Simulation summary

Q: What does optB88-vdW on rev-vdW-DF2 geometries give for an ordered monolayer of the carboxylic acid C12H25NO2 (R-COOH → RCOO* + ½ H2, R = 11-aminoundecyl) on bare Ru(0001) (5.29 molecules per nm², 1 per cell) (remark: not checked against measurements; noisy by about 0.05 eV)?
A: The Φ_bare is 5.31 eV.

Task: estimate the r2SCAN result for Hf on Mg's site in MgO [Fm-3m] (net spin 0 μB at charge +2 and 1 μB at charge +1) (remark: from an extrapolated curve; such values missed their lab check).
Answer: ΔE_rel at q = +1, initial geometry q = +2 1.27 eV and HR factor, q = +1, starting at the q = +2 geometry 16

Task: estimate the ωB97M-V/SMD//B3LYP-D4 result for the fourth transition state in the aqueous cleavage of the Si-O bond of SiF₃-OSiH₃ (a cluster model of SiO₂) by HF₂⁻ (6 further explicit waters, etchant at 1 mol/L, associative path; at this point: Si-O breaks).
Answer: IAO-derived charge of the silicon center 2.09 e and partial charge on the leaving oxygen from intrinsic atomic orbital analysis -0.90 e

Q: What does harmonic transition-state theory on r2SCAN+rVV10//rev-vdW-DF2 give for the reaction MoO2Br2* → MoOBr2* + O* on Si-terminated tetragonal MoSi2(112) precovered with 5.6 I per nm² (1.24 nm² cell) (remark: the same calculation in rev-vdW-DF2 missed its lab check on clean surfaces' barriers; the surface itself rearranges; the layer rearranges into a higher form than its reference, and a lower one may exist; the barrier may be too high, as the path starts above the reactants' lowest state; the search may have missed a lower arrangement of the layer; may be too fast, as any rise to the separated fragments isn't counted)?
A: The lg(k_fwd/s⁻¹) at 200 °C is 0.0, the lg(k_fwd/s⁻¹) at 300 °C is 2.3 and the lg(k_fwd/s⁻¹) at 400 °C is 3.9.

Task: estimate the optB88-vdW//rev-vdW-DF2 result for the reaction Ni(iPr-dad)2(g) + 2 (CH3)3CNH2(g) → Ni(s) + 6 CH3CH(CH3)NCH2(g) (iPr-dad: 1,4-diisopropyl-1,4-diazabutadiene) (remark: this method missed its lab check, putting depositions too far uphill).
Answer: electronic energy change of the reaction, ΔE 4.10 eV, reaction free energy at 200 °C with each gas at 1 bar 0.90 eV, reaction free energy at 300 °C with each gas at 1 bar 0.31 eV and reaction free energy at 400 °C with each gas at 1 bar -0.27 eV

Q: What does r2SCAN+rVV10//rev-vdW-DF2 give for solid Sn(C7H11N2)2 (C7H11N2 has SMILES CN(C)Cc1ccc[n-]1) (molecular solid, space group: P21/c, formula units per primitive cell: 4) (remark: the same calculation in rev-vdW-DF2 missed its lab check on differences between like compounds; melting and decomposition are ignored)?
A: The common logarithm of the equilibrium vapor pressure in Pa at 25 °C is -6.4, the common logarithm of the equilibrium vapor pressure in Pa at 125 °C is -0.7, the common logarithm of the equilibrium vapor pressure in Pa at 175 °C is 1.2, the common logarithm of the equilibrium vapor pressure in Pa at 225 °C is 2.7 and the T_subl at p_sat = 1 Torr is 477 K.

Task: estimate the RPBE result for a tungsten adatom on iron (100).
Answer: distance to the closest Fe atom at the transition state for the easiest surface hop 2.18 Å, height above the topmost atom of the clean surface at the saddle point of the lowest-barrier hop 0.99 Å, Bader partial charge at the lowest-barrier hop's transition state 0.03 e and absolute Hirshfeld spin moment of the adatom at the saddle point of the easiest hop 1.28 μB

Task: estimate the HSE06 on r2SCAN geometries result for an O atom (bonded to 4 In at 2.13 to 2.28 Å) (the lower in coupling of 2 such) in In₂O₃ in the amorphous state (pristine, quenched model 7) (remark: such values missed their lab check; a learned potential made the glass).
Answer: ¹⁷O quadrupole coupling C_Q (eQV_zz/h) -2.40 MHz

Task: estimate the HSE06 result for S on O's site next to a vacancy of Ga in β-Ga2O3 [C2/m] (on the Ga site with 4 O neighbours at a mean 1.84 Å and the O site with 3 Ga neighbours at a mean 1.87 Å, net spin 0 μB at charge +3 and 1 μB at charge +2) (remark: it has rearranged away from the named sites; the same atoms are lower as another defect; one charge is never the lowest (negative U); the host also self-traps holes; such energies were too low in their lab check).
Answer: vertical emission energy for radiative capture of a hole by the defect in charge state +2 1.74 eV

Q: What does HISS give for F on O's site in amorphous InGaZnO4 (at an O site originally bonded to Zn at 1.96 Å, In at 2.03 Å, In at 2.08 Å, Fermi level at the conduction band minimum, against ½F2 and ½O2) (remark: a learned potential made the glass; not checked against measurements; one site in one model)?
A: The formation energy in charge state +1 is -0.51 eV.

Q: What does ωB97M-V/C-PCM//B3LYP-D4 give for the aqueous reaction CH3C(O)OOH + Si(OH)3(SiH2F) → CH3COOH + Si(OH)3(OSiH2F) (undissociated molecules at 1 mol/L in pure water, no explicit solvent) (remark: checked against only a few measurements)?
A: The ΔG_rxn at 25 °C is -585.5 kJ mol⁻¹.

Q: What does RPBE on r2SCAN geometries give for Y on Ru's site in amorphous Ru70Ta30 (mean over sites) (remark: not checked against measurements; a learned potential made the glass; some hops differ from the host atom's; only 1 site gave a value; sites were chosen for an easy hop of the host's atom)?
A: The impurity–vacancy binding energy with a neighboring V_Ru (positive values mean attraction) is 2.01 eV.